Computed values

orthorhombic Fe2K2RbS4 [Cmcm, No. 63] | r²SCAN | largest atomic moment: 3.40 μB | magnetisation: 0.00 T | lead of parallel spins over the best other order: -153 meV per magnetic atom
rhombohedral BeLiB3N4 [R3m, No. 160] | r²SCANh | density: 2.18 g/cm³
tetragonal Mn2NaRbP2 [P4/nmm, No. 129] | r²SCAN | volume: 21.9 Å³ per atom
orthorhombic Ag2K2GeSe4 [Fddd, No. 70] | r²SCAN+rVV10 | net magnetic moment: 0.00 μB per atom